r2SCAN meta-GGA run on monoclinic gallium oxide, carbon in an interstitial position (Cᵢ) finished: Q_Bader(C), q = -1 = -0.28 e, Q_Bader(C), q = -2 = -0.60 e
r2SCAN meta-GGA run on ferroelectric LiTaO3 (R3c), interstitial C finished: Q_Bader(C), q = -2 = -0.66 e